First-principles data

| formula | symmetry | theory | volume [Å³/atom] |
|---|---|---|---|
| monoclinic CoO₆Si₂Zn | C2/c | DFT-HSE06 | 11.2 |
| rhombohedral silicon monotelluride | R3m | DFT-r2SCAN | 25.3 |